formula; space group; case; theory; remark; result
clean strained Si(001)-(2×1), ε∥ = −3.0%; -; "reaction C (second layer) + Si (top layer) → C (top layer) + Si (second layer) (direct exchange between the top two layers; the two bonded atoms swap places directly, with no adatom or vacancy to help), lateral cell area of 2.22 nm²"; transition-state theory on RPBE//r²SCAN+rVV10; "not checked against measurements; a bare dimer is flat rather than buckled in some state"; "lg(k/s⁻¹) at 400 °C -7.2; lg(k/s⁻¹) at 600 °C -2.5; lg(k/s⁻¹) at 800 °C 0.4; lg(k/s⁻¹) at 1000 °C 2.4"
reaction AlH(Me-amd)* → Al(Me-amd)* + H* on Al-terminated θ-CuAl2(001); -; Me-amd: N,N'-dimethylacetamidinate; RPBE//rev-vdW-DF2; the top lies below the separated reactants or products; forward activation barrier from the adsorbed reactant 0.25 eV
the gas-phase reaction Hf(CH3O)3Cp + Si(NH2)4 → Hf(NHSi(NH2)3)(CH3O)2Cp + CH3OH; -; "second reactant: a molecular model of an amino group; surface modeled: silicon nitride"; transition-state theory with Eckart tunneling on ωB97M-V//ωB97X-D3(BJ); "not checked against measurements; another of the model's groups binds in the highest saddle, which may lie too low; overstated, as the saddle lies below the reactants"; "log₁₀ reaction probability per collision (100 °C, high-pressure limit) -7.6; log₁₀ reaction probability per collision (200 °C, high-pressure limit) -7.6; log₁₀ reaction probability per collision (300 °C, high-pressure limit) -7.5; log₁₀ reaction probability per collision (400 °C, high-pressure limit) -7.4"
clean Ir(111) surface; -; "surface Ir atom (bonded to 9 Ir, and to In of the adsorbate; level with the adsorbate-free surface's top heavy atom; one of 3 alike) beside reacted InMe3 (split into CH3In (on Ir) and 2 × CH3 (on Ir)), adsorbate coverage of 0.98 per nm²"; RPBE ΔSCF on r²SCAN+rVV10 geometries; "its lab check passed, but had no case like this; other products may be lower"; "Ir 4f7/2 core-electron binding energy (CEBE) from EF on a scale anchored to one measured line 60.31 eV; Ir 4f7/2 chemical shift referenced to the substrate's own Ir 4f7/2 line -0.50 eV"
hydrogenated amorphous carbon (a-C:H) with 36% H (modelled as C96H54); -; one CH4 molecule, at one cell's bottleneck, in a ring of 28 C atoms, centred 1.35 Å from the nearest atom of the undisturbed glass, closest contact H to H 1.75 Å, at the transition state; r²SCAN+rVV10; the glass is a bond-switching model; "highest harmonic vibrational wavenumber of the guest in the rigid glass 3430 cm^-1; 2nd highest harmonic vibrational wavenumber of the guest in the rigid glass 3200 cm^-1; 3rd highest harmonic frequency from the guest-only partial Hessian 3170 cm^-1; guest harm. vib. freq. (4th highest, glass fixed) 3060 cm^-1; guest harm. vib. freq. (5th highest, glass fixed) 1560 cm^-1; guest harm. vib. freq. (6th highest, glass fixed) 1530 cm^-1"
an isolated pair of neutral He and Cr atoms; -; lowest electronic state found, the interaction energy over the bare nuclei's repulsion; scalar-relativistic r²SCAN; not checked against measurements; "screening function φ(1.2 Å) 0.00966; screening function φ(1.3 Å) 0.00682; screening function φ(1.4 Å) 0.00486; screening function φ(1.5 Å) 0.00353; screening function φ(1.6 Å) 0.00264; screening function φ(1.8 Å) 0.00162"
amorphous In-Ga-Zn oxide (In:Ga:Zn = 3:1:1); -; O atom (neighbours Ga at 1.84 Å (which has 4 O), Zn at 2.04 Å (4 O), Zn at 2.07 Å (5 O), In at 2.15 Å (6 O)), defect-free, quenched sample 2, 1 eV broadening, energy scale calibrated to ZnO's measured peak; r²SCAN with half a core hole; "not checked against measurements; a learned potential made the glass"; "O K-edge σ_abs at peak 1 of 2 0.95 Mb; O K-edge XAS peak cross-section (peak 2 of 2) 1.22 Mb"
Si3N4/Si(001) interface; -; "Si atom (bonded to 4 Si at 2.34 to 2.36 Å; 2.6 Å from the defect's centre; 7.8 Å into the Si from the interface) at interstitial H (charge -1; 8.1 Å into the Si from the interface) in a stack"; HSE06 ΔSCF; "atoms' shifts narrowly missed their lab check; one small model of the interface; the frozen core made Si's shifts 12% too large in test molecules"; Si 2p CLS vs. the average BE inside defect-free Si -0.51 eV
gaseous NH2F⁻; -; doublet, in loosely held pieces, anion of: fluoroamine; ωB97X-D3(BJ); -; zero point energy (ZPE) 0.566 eV
monoclinic Ga2O3; -; F interstitial (F_i); DD-RSH-CAM; "a lower state may be missing; the guest may have taken a host atom's site; the carriers may be the host's own; a charge may not be stable; the host's gap may be too wide; this method missed its lab check"; "ε(3+/2+) − Ev 1.43 eV; Ec − ε(3+/2+) 4.32 eV"
polar orthorhombic (Pca21) HfO2 with Sc on 6.25% of the cation sites and compensating vacancies on 1.56% of the O sites; -; relaxed lattice parameters and positions (zero stress), one Hf30Sc2O63 SQS, no configurational averaging; DFT (PBEsol); not checked against measurements; computed bandgap (counting any defect levels) 3.5 eV
gas-phase negative-ion formation process SiS + e⁻ → S + Si⁻; -; -; B2GP-PLYP-D3(BJ)//ωB97X-D3(BJ); not checked against measurements; reaction threshold energy from thermochemistry at 0 K 4.93 eV
an isolated pair of neutral Mg and Pb atoms; -; lowest electronic state found; scalar-relativistic r²SCAN; -; "excitation energy from the lowest to the next electron configuration found at 1.4 Å 0.27 eV; excitation energy from the lowest to the next electron configuration found at 1.5 Å 0.42 eV; excitation energy from the lowest to the next electron configuration found at 1.6 Å 0.59 eV; excitation energy from the lowest to the next electron configuration found at 1.8 Å 0.97 eV; excitation energy from the lowest to the next electron configuration found at 2.6 Å 0.94 eV"
initially bare CoSi2(111), ending in a Si-Co-Si trilayer, after adsorbing 3.6 F per nm²; -; reaction 1/2 F2(g) → F(surface), 1.10 nm² cell; rev-vdW-DF2//r²SCAN+rVV10; not checked against measurements; "mean ΔE_rxn from zero up to this coverage -3.82 eV; interval-averaged reaction energy (coverage from 0.9/nm² to the current coverage) -3.84 eV"
GeO2 on Ge(110); -; "Ge atom (bonded to 4 O at 1.72 to 1.74 Å; 5.6 Å into the amorphous GeO2 from the interface) in a stack"; HSE06 ΔSCF; "atoms' shifts narrowly missed their lab check; one small model of the interface; includes this model's interface dipole"; Ge 2p CLS vs. mean BE inside the Ge 2.12 eV
amorphous In-Zn oxide (In:Zn = 2:1); -; "Zn atom (bonded to 4 O; 3.75 Å from the defect) at an O vacancy holding one H (charge +1; as H on metal; the missing O was bonded to 3 In; nearest metals In at 1.8 Å, In at 2.1 Å, In at 3.5 Å, In at 3.6 Å and In at 3.6 Å)"; HSE06 on r²SCAN geometries; "such values missed their lab check; a learned potential made the glass; includes a lasting rearrangement of the glass"; nuclear quadrupole coupling constant C_Q of ⁶⁷Zn 18.7 MHz
clean W(110) surface; -; "reaction HfCl4 → HfCl3* + Cl* at a full inhibitor layer of 1,3-dimethylimidazol-2-ylidene (bound by IMe → C5H7N2* + ½ H2; 3.4 per nm²), slab cell with a surface area of 1.48 nm²"; r²SCAN+rVV10; "not checked against measurements; from a constrained structure, not a true saddle; the inhibitors move aside, over an unknown barrier; the top may be a constrained point on the way into the layer"; "ETS − E(separated reactants) -0.23 eV; ETS(inhibited) − ETS(uninhibited), each at its best site 2.79 eV"
Ga vacancy near the interface of Al2O3 on GaN(0001); -; 6.1 Å deep in GaN from interface 1, the Ga-polar (0001) face of GaN in contact with Al2O3, 4-fold N coordinated; r2SCAN meta-GGA; "one site in one model; a metastable level in HSE06; the defect moves or rebonds away from this site; not converged with the cell's size; a broken-symmetry spin state; the same calculation in HSE06 missed its lab check"; +2/+1 trap level above the GaN valence band edge 0.30 eV
one Ne atom on defective freestanding ML 1H-WS2 (single S vacancy in the top plane); -; -; HSE06-D3(BJ) on r²SCAN+rVV10 geometries; r2SCAN+rVV10 missed its lab check on the few such cases measured; adsorption energy (in its physisorption well on the upper side, negative if bound) -0.054 eV
Ag-substituted tetragonal MoSi2(112) (Si-terminated, one Si → Ag, site depth 0.5 Å); -; -; RPBE on rescaled rev-vdW-DF2 geometries; the same calculation in rev-vdW-DF2 missed its lab check on pure metals; "substitutional energy of Ag at the Si site (μ_Ag and μ_Si from the pure solids) 0.48 eV; energy change on moving the impurity to this site from an equivalent site 4.4 Å below the surface -2.58 eV"
amorphous SiO2 surface with an OH density of 4.1 nm⁻²; -; etch step (*O)3Si(OH) + HF(g) + H2O(g) → (*O)3SiF + H2O(g) + H2O(g) (HF replacing OH, with H2O as the proton's relay), initial Si site coordination: 4 O at 1.60/1.63/1.64/1.64 Å, A_cell = 1.45 nm²; RPBE//r²SCAN+rVV10; "not checked against measurements; one patch of a glass that a learned potential made; one site of one small amorphous model; the surface is metastable, as it has a lower form"; "ΔEco-ads of the two molecules prior to reaction (negative means binding) -0.78 eV; energy of the separated products relative to the separated reactants -0.45 eV; reaction energy before product desorption, relative to the separated reactants -0.79 eV; E_des,total (both gaseous products) 0.34 eV"
a-InGaZnO4 obtained at a quenching rate of 270 K ps⁻¹; -; "O atom (neighbours Zn at 1.97 Å (which has 4 O), In at 2.18 Å (6 O), In at 2.21 Å (5 O), In at 2.27 Å (4 O); 2.56 Å from the defect) at an O vacancy holding one H (charge 0; as H on metal; the missing O was bonded to 2 In and 1 Ga; nearest metals In at 2.0 Å, Zn at 2.2 Å, Zn at 2.6 Å, Zn at 2.7 Å and Ga at 2.9 Å)"; LAK on r²SCAN geometries; "a learned potential made the glass; it may ionize in a larger cell"; "spin-up minus spin-down s-electron count in the atomic PAW sphere 0.015 electrons; p spin population ρp inside the atom's PAW sphere 0.080 electrons"
surface reaction HCOOH_ads → HCO_ads + OH_ads on Mo(110) with a Cl precoverage of 8.9 × 10¹⁴ atoms/cm²; -; lateral cell area: 1.12 nm²; optB88-vdW//rev-vdW-DF2; "the same calculation in rev-vdW-DF2 missed its lab check on clean surfaces' barriers; the layer rearranges into a higher form than its reference, and a lower one may exist; it binds differently on the clean surface"; coverage-induced shift of the transition-state energy from its clean-surface value, both relative to the gas phase 2.21 eV
periclase (MgO); -; Sb at the Mg position (SbMg); HSE06 hybrid DFT; -; "minimum Sb–O interatomic distance in charge state -1 2.20 Å; displacement of Sb from the lattice site in charge state -1 0.42 Å"
diamond-cubic Ge; Fd-3m; interstitial Au, with the pure elements as reservoirs; rev-vdW-DF2 with HSE06 band edges; "an unsure finite-size correction; a lower state may be missing; not checked against measurements"; "defect formation energy with EF halfway between the VBM and CBM 2.72 eV; thermodynamically stable charge state at EF = E_VBM + Eg/2 1 e"
pair of neutral Ne and I atoms in vacuum; -; lowest-lying state found, classical elastic scattering, repulsive part of the interaction, vs. relative kinetic energy; scalar-relativistic r²SCAN; not checked against measurements; "cross section for momentum transfer at an energy of 100 eV 3.49 Å²; cross section for momentum transfer at an energy of 300 eV 2.13 Å²; cross section for momentum transfer at an energy of 1000 eV 1.05 Å²; cross section for momentum transfer at an energy of 3000 eV 0.489 Å²"
the reaction AlCpCl2* → AlCpCl* + Cl* on Al/Ni-terminated NiAl(110); -; -; harmonic transition-state theory on r²SCAN+rVV10//rev-vdW-DF2; the same calculation in rev-vdW-DF2 missed its lab check on barriers; "200 °C forward rate constant, log10(k/s⁻¹) 9.6; 300 °C forward rate constant, log10(k/s⁻¹) 10.2; 400 °C forward rate constant, log10(k/s⁻¹) 10.6; log10 of the backward rate constant in site⁻¹ s⁻¹ at 300 °C and unit coverages 10.8; log10 of the probability of reaction per surface impingement from the gas at 300 °C 0.0"
a-In–Ga–Zn–O with cation ratio In:Ga:Zn = 1:1:2; -; Zn atom (bonded to 4 O at 1.97 to 2.08 Å), quenched sample no. 4, free of defects; r2SCAN meta-GGA; "such values missed their lab check; a learned potential made the glass"; "nuclear quadrupole coupling constant C_Q of ⁶⁷Zn -18.3 MHz; asymmetry parameter η of the electric field gradient tensor 0.66"
Y3Al5O12 garnet; -; Si at the Al position (SiAl), 24d Wyckoff site with 4 oxygen neighbors, average site–O distance 1.77 Å; HSE06 hybrid DFT; this method missed its lab check on levels; "zero-phonon line energy E_ZPL for capture of a hole by the defect with charge 0 6.01 eV; Franck–Condon relaxation energy on hole trapping by the 0 charge state 0.99 eV; ⟨ħω⟩ (h⁺ capture, initial q = 0) 62 meV; HR factor S, lower limit (h⁺ capture, charge state 0) 15.9; classical barrier for nonradiative hole capture in charge state 0 6.41 eV; luminescence band maximum for radiative capture of a hole by the defect with charge 0 5.03 eV"
the gas-phase reaction HfCl3(OSiMe3) → HfCl3 + OSiMe3; -; -; CCSD(T)//PBE0-D3(BJ); not checked against measurements; bond dissociation energy at 298 K (as an enthalpy) 604.0 kJ/mol
the gas-phase protolysis NbF5 + CH3OH → Nb(CH3O)F4 + HF; -; -; transition-state theory with Eckart tunneling on CCSD(T)//ωB97X-D3(BJ); "the same calculation in ωB97M-V missed its lab check on rates; its basis overbinds saddles with such heavy atoms, so the barrier is probably too low"; "log10(k∞/cm³ molecule⁻¹ s⁻¹) at 100 °C -13.1; log10(k∞/cm³ molecule⁻¹ s⁻¹) at 200 °C -13.3; log10(k∞/cm³ molecule⁻¹ s⁻¹) at 300 °C -13.3; log10(k∞/cm³ molecule⁻¹ s⁻¹) at 400 °C -13.3"
diamond cubic Si; #227; H interstitial adjacent to an O interstitial (H_i–O_i), charge -1, atom: Si with 4 Si at 2.32 to 2.35 Å and 1 O at 2.99 Å, 2.7 Å from the defect; PBEsol ΔSCF on r²SCAN geometries; "such values missed their lab check; one k-point can split like atoms by about 0.3 eV; the frozen core may make Si's shifts 10 to 20% too large"; Si 2p core-level binding energy shift from the defect-free crystal -0.71 eV